| Formula | Symmetry | System | Functional | Result |
|---|---|---|---|---|
| rhombohedral CsSbF₆ (caesium hexafluoroantimonate) | R-3 | - | DFT (r2SCAN) | total magnetic moment per atom 0.0 μB/atom |
| orthorhombic CuMgInTe₃ | C222₁ | point defect V_Te⁰ | hybrid DFT (HSE06) | net moment change per monovacancy (ΔM_vac) 0.00 μB |